Calculated properties

GGA-PBEsol run on In3AsSb2(100) surface [C2/m], 9.1 Å film finished: surface energy σ = 0.37 J m-2
v2-sregTM run on Hf2Zr2NbN5(010) surface [Imm2], 9.0 Å film finished: density of electronic states g(E) within roughly 0.2 eV on either side of the Fermi level = 0.343 states/eV per atom